Simulation summary

## first intermediate in the aqueous cleavage of the Si-F bond of Si(OH)3-F by acid hydrolysis with H3O⁺, 6 further explicit waters, etchant at 1 mol/L, associative path; at this point: adduct
B3LYP-D4/C-PCM results
interatomic distance r(Si-F) for the bond to the departing group: 1.705 Å

## reaction CH₃CH₂CH₂CH₂* → CH₃CH₂CH₂CH* + H* on Si-terminated ZrSi₂(021) (axes c < a < b)
r2SCAN+rVV10//rev-vdW-DF2 results
remark: the same calculation in rev-vdW-DF2 missed its lab check
transition-state energy relative to the adsorbed reactant: 1.15 eV

## Co_i in amorphous Ge₂As₃Se₅, q = +2, midgap Fermi level, mean over the most stable site in each supercell
r2SCAN results
remark: not checked against measurements; a learned potential made the glass; the guest binds to a flaw of the glass in some cells
solution energy referenced to bulk Co: 0.83 eV
solution energy relative to a free cobalt atom: -3.79 eV

## Pca2₁ HfO₂ with 12.5% Sc on cation sites, compensated by vacancies on 3.12% of O sites, biaxially strained (0%) (001) film, one Hf₂₈Sc₄O₆₂ special quasi-random supercell, monodomain state, direction 1 the long axis and direction 3 the polar axis, with P measured from fluorite
r2SCAN+rVV10 results
remark: not checked against measurements
stiffness coefficient C11: 380 GPa
stiffness coefficient C22: 399 GPa
stiffness coefficient C33: 397 GPa
stiffness coefficient C23: 132 GPa
stiffness coefficient C13: 115 GPa
stiffness coefficient C12: 150 GPa

## transition state of the gas-phase reaction Ru(C2H5)Cp(CO)2 + Si(NH2)(OSiH3)3 → Ru(NH2)Cp(CO)2 + Si(OSiH3)3(CH2CH3), singlet path; second reactant: a molecular model of an amino group on oxide; surface modeled: silicon oxynitride
ωB97X-D3(BJ) results
imag. freq. (abs. value): 170 cm⁻¹
Hirshfeld partial charge summed over the first reactant's atoms: 0.52 e

## H-capped 4H-SiC(000-1) with 6.1 H per nm² swapped for Br (one H on every top C before exchange), removal of one surface atom as SiBr4(g), 0.98 nm² surface cell
RPBE//r2SCAN+rVV10 results
remark: not checked against measurements; an upper bound; on the hexagonally stacked one of this polytype's two terraces
removal energy at the easiest site found, with any ligands taken from the surface: 1.28 eV

## niobium silicide (NbSi₂) [P6₂22, hexagonal], palladium substituting for silicon
r2SCAN results
QTAIM atomic charge q(Pd): -0.81 e
magnetic moment on the Pd atom: 0 Bohr magnetons
V_rel: 5.1 Å3
nearest Pd–Si separation: 2.53 Å
nearest Pd–Nb separation: 2.71 Å

## adsorbate-free Ru(0001), band of the antisymmetric Mo-Cl stretch of Cl bonded to Mo and Ru (one mode per cell) at the reacting site after the step MoCl4* → MoCl3* + Cl* (earlier: MoCl5 dissociates at its bond to Cl), cell area 1.0 nm²
PBEsol results
remark: not checked against measurements; the product may have lower forms
infrared band strength per cell for out-of-plane polarisation: 0.8 km/mol

## clean monoclinic ZrO₂(-111) surface, Sn atom (bonded to 4 N, and to 2 O of the surface) of intact adsorbed Sn(NMe2)4, at a coverage of 0.75/nm²
r2SCAN+rVV10 results
minimum bond distance r_min(Sn–N): 2.05 Å
d_max(Sn–N): 2.21 Å
closest Sn–O contact distance to the surface: 2.24 Å
largest Sn(adsorbate)–O(surface) bond distance: 2.38 Å
perpendicular height above the outermost heavy atom of the adsorbate-free substrate: 1.7 Å

## Si, substitutional selenium paired with substitutional aluminum, total magnetic moment 0 μB for q = +1 and 1 μB for q = 0
HISS + one-dimensional multiphonon theory with HSE06 coupling results
remark: from an extrapolated curve; other routes probably dominate; such values missed their lab check badly, and real capture can be far faster
direct non-radiative multiphonon capture cross-section for electrons at 300 K, defect initially in charge state +1: 9.2e-15 cm²

## ruthenium silicide (Ru₂Si) [Pnma, orthorhombic], freestanding (010) thin film (t = 0.2 nm), 1 monolayer
RPBE on rescaled r2SCAN geometries results
density of states at the Fermi level: 1.08 states/(eV atom)

## amorphous hydrogenated silicon-rich nitride (SiN:H) with 13 atomic percent hydrogen (simulation cell Si₅₂N₅₆H₁₆), one N2 molecule, lowest-energy interstitial site of one cell, centre 2.54 Å from the nearest pristine host atom, shortest contact with the host N···H 2.44 Å
rev-vdW-DF2 on r2SCAN+rVV10 geometries results
remark: not checked against measurements; the glass is a bond-switching model; for the intact gas, which may also react with the glass
E_sol (vs. free gas, < 0 if bound): -0.15 eV

## one Ti atom on free-standing pristine monolayer 1H-MoS2, at 4% biaxial tension
rev-vdW-DF2 on r2SCAN+rVV10 geometries results
remark: not checked against measurements; may not be converged; assumes that the spin changes freely
penetration barrier through the sheet from the most stable site: 1.07 eV

## [Zn(C₅H₁₀NO₂S)(H₂O)₃]+ in water, octahedral, singlet, ligand bound by 1 amine N, 1 carboxyl O and 1 thioether S; ligand, in any protonation state: L-methioninate
ωB97M-V/SMD//B3LYP-D4 with no outer waters results
Wiberg bond index (WBI) for Zn–O(carboxyl): 0.12
Wiberg bond index (WBI) for Zn–N(amine): 0.15
Wiberg bond order from Zn to the ligand's thioether S: 0.15
smallest Wiberg bond order among the Zn–OH2 bonds: 0.09
highest Wiberg bond index (WBI) between Zn and a coordinated water molecule: 0.11

## bare monoclinic HfO2(-111), reaction Sn(NMe2)4 → Sn(NMe2)3* + NMe2* (dissociative adsorption), 1.31 nm² cell
ωB97M-V//r2SCAN+rVV10 results
remark: not checked against measurements
E_ads of the unreacted molecule (negative = bound): -3.61 eV
product energy referenced to the separated reactants: -3.10 eV
reaction energy at the most stable site found, from separated reactants to product: -3.84 eV

## Mo₃Al intermetallic [Pm-3n, cubic], Cr₃Si structure, sheared on the (011) plane in the [100] direction, all other stresses zero
r2SCAN results
remark: not checked against measurements
engineering shear strain γ at the ideal shear strength: 31.5 %

## H adsorbed on clean GaAs(110), coverage 3.0 nm⁻², removal of one surface atom as GaH3(g), 1.35 nm² surface cell
HSE06//r2SCAN+rVV10 results
remark: not checked against measurements; an upper bound
removal energy at the easiest site found, with any ligands taken from the surface: 3.85 eV

## adsorbate-free Rh(111), surface Rh atom (bonded to 9 Rh, and to Cl of the adsorbate; level with the adsorbate-free surface's top heavy atom; one of 6 alike) beside reacted WOCl4 (split into Cl2OW (on Rh) and 2 × Cl (on Rh)), at a coverage of 1.01/nm²
r2SCAN ΔSCF on r2SCAN+rVV10 geometries results
remark: its lab check passed, but had no case like this; other products may be lower
BE(Rh 3d5/2) relative to the Fermi edge with single-line experimental calibration: 306.91 eV
EB(Rh 3d5/2) − EB(substrate Rh 3d5/2): -0.31 eV
Rh 3d5/2 initial-state shift vs. the substrate line: -0.38 eV
ΔBE_final(Rh 3d5/2) vs. substrate peak: 0.07 eV

## surface reaction RuO₃(OH)* + H* ⟶ RuO₃* + H₂O* on the Al/Ru-terminated RuAl(110) slab
rev-vdW-DF2 results
remark: the saddle is only one stage's, and another may be higher; DFT didn't follow the whole path
dTS(Ru-O), breaking bond: 2.02 Å
O-H separation at the saddle point for the nascent bond: 1.49 Å
ν_imag of the transition state (magnitude, slab frozen): 951 cm⁻¹
net charge on the adsorbate at the saddle point (Bader partitioning): -3.03 e
zero-point energy correction to the forward activation energy: -0.03 eV

## α-cristobalite SiO₂(101) surface with 4.9 single silanol groups/nm², reaction O-GaEt2* + H → O-GaEt(CH2CH2)* + H2 (hydrogen abstraction by a radical; following O-H* + GaEt3 → O-GaEt2* + C2H6; the grafted Ga is bonded to one O and one OH of the surface), 1.63 nm² supercell
r2SCAN+rVV10 results
ZPE contribution to Ea (from the adsorbed state): -0.07 eV
ZPE(TS) − ZPE(separated reactants): -0.08 eV
change in zero-point energy from isolated reactants to isolated products: -0.12 eV

## α-Al2O3 [R-3c], Cl on O's site next to Cl on O's site, charge +1, spin 1/2, about C1 symmetry, nucleus: Al with 6 O at 1.93 to 2.01 Å, 2.63 Å from the atom with the most spin
PBEsol on HSE06 geometries results
remark: this charge is never the stable one; the isotropic part lacks core polarization
isotropic component of the aluminum-27 hyperfine interaction: 245 MHz
²⁷Al anisotropic hyperfine constant b (A∥ = a + 2b): 13.4 MHz

## free-standing (-111) slab of monoclinic (P21/c) ZrO₂ with 6 cation layers, bare, Ta_Zr (1) and N_O (1) per 44 Å² cell, both in the outermost cation layer
r2SCAN on r2SCAN+rVV10 geometries results
remark: the same calculation in r2SCAN+rVV10 missed its lab check
dopant segregation energy referenced to the mid-film site, negative when segregation is favored: -0.412 eV per Ta

## Ni at the Σ17 (410)[001] symmetric tilt grain boundary in fcc Cu, occupying Cu lattice sites, 1.26 solutes per nm²
LAK + Landauer transport results
remark: the same calculation in r2SCAN missed its lab check on pure metals' clean boundaries; the solute hardly binds there; the solute's site lies off the boundary plane; may not be converged
added area-specific resistance vs. the undoped boundary: 0.019 fΩ m²
AR: 0.152 fΩ m²
electron reflection coefficient R (mean): 14.7 %
ballistic Landauer conductance per unit area: 0.9653 ×10¹⁵ S/m²

## bromellite (BeO), calcium substituting for beryllium
r2SCAN with HSE06 band edges results
highest stable defect charge state: 1 e
lowest stable charge state: -2 e

## Ru-site P in amorphous Ru₃₇Ta₃₇N₂₆, site average
r2SCAN results
remark: a learned potential made the glass
Bader effective charge of P, positive for electron loss: -0.82 e
volume of the Bader basin of P: 15.8 Å3
magnetic moment on P: 0 Bohr magnetons
distance from P to its nearest neighbor: 2.40 Å

## platinum silicide (Pt₂Si) [I4/mmm, tetragonal], unsupported Ø 0.77 nm nanowire with [001] axial orientation, made, 18 atoms/cell, cell formula Pt₁₂Si₆, 300 K, I ∥ wire axis, site-projected within atomic spheres
r2SCAN results
remark: magnetic here, unlike the bulk, perhaps spuriously; another spin state competes; very sensitive to the Fermi level
ballistic conductance projected onto the under-coordinated atoms, normalised to the total: 86.0 %

## reactant-side complex (gas-phase oxidative addition, RuCl₂(CO)₂ + SiH₂Cl₂ → RuH(SiHCl₂)Cl₂(CO)₂), multiplicity: singlet
ωB97X-D3(BJ) results
entropy relative to the separated reactants at 298 K and 1 bar: -163.1 J/(mol K)
d(Ru–Cl) of the additional bond between the reactants: 2.47 Å
MBO of the extra Ru–Cl bond between the two reactants: 0.41
d(Cl–Si) of the additional bond between the reactants: 2.98 Å
MBO of the extra Cl–Si bond between the two reactants: 0.16
Hirshfeld partial charge summed over the first reactant's atoms: -0.11 e

## CH₃C(CH₂)N_ad → CH₃CN_ad + CH₂_ad on Co-precovered CoSi₂(111) (Si-term., 2.7 Co_ad/nm²), surface cell area 1.12 nm²
harmonic transition-state theory on optB88-vdW//rev-vdW-DF2 results
remark: the same calculation in rev-vdW-DF2 missed its lab check on clean surfaces' barriers
log10(kf/s⁻¹) at 200 °C: -0.1
log10(kf/s⁻¹) at 300 °C: 2.3
log10(kf/s⁻¹) at 400 °C: 4.0
common logarithm of the rate constant of the back reaction in s⁻¹ per site, at 300 °C and unit coverages: 6.0

## antipolar Pbca HfO₂ co-doped with 3.12% Sc on the cation sublattice and 1.56% H on the anion sublattice, zero stress, one Hf₃₁ScO₆₃H special quasirandom structure (SQS)
r2SCAN results
remark: not checked against measurements
total energy difference with respect to the polar Pca2_1 polymorph: -14.6 meV per formula unit

## the reaction cyclo[CCCH2CHCHCHCHCH]* → cyclo[CCCH2CCHCHCHCH]* + H* on Al/Cu-terminated θ-CuAl2(101)
harmonic transition-state theory on r2SCAN+rVV10//rev-vdW-DF2 results
remark: the same calculation in rev-vdW-DF2 missed its lab check on barriers
log10(kf/s⁻¹) at 200 °C: -3.5
log10(kf/s⁻¹) at 300 °C: -0.5
log10(kf/s⁻¹) at 400 °C: 1.6
common logarithm of the rate constant of the back reaction in s⁻¹ per site, at 300 °C and unit coverages: 4.6

## cubic Y2O3 [Ia-3], vacancy of Y next to interstitial H, charge -1, spin 1/2, on the Y site with 6 O at a mean 2.28 Å, about C1 symmetry, nucleus: Y with 6 O at 2.21 to 2.35 Å, 2.34 Å from the atom with the most spin
HSE06 results
remark: this charge is never the stable one; the isotropic part lacks core polarization
⁸⁹Y hyperfine A-tensor eigenvalue of smallest magnitude: 5.98 MHz
intermediate-magnitude principal value of the ⁸⁹Y hyperfine tensor: 6.19 MHz
largest-magnitude principal value of the ⁸⁹Y hyperfine tensor: 6.58 MHz

## amorphous In-Zn oxide (In:Zn = 1:1), Zn atom (with a share of the trapped electrons; neighbours O at 1.95, 1.98 and 2.06 Å; nearest metal In at 2.75 Å; 2.77 Å from the defect) at interstitial H (charge -1; as a hydroxyl; nearest metals Zn at 2.4 Å, Zn at 2.5 Å, Zn at 2.8 Å, Zn at 2.8 Å and Zn at 2.8 Å)
r2SCAN results
remark: a learned potential made the glass; it may ionize in a larger cell; metals trap two of the electrons, and in HSE06 such forms are almost never as stable as charge +1
Δns in the atomic sphere relative to the same atom without the defect: 0.05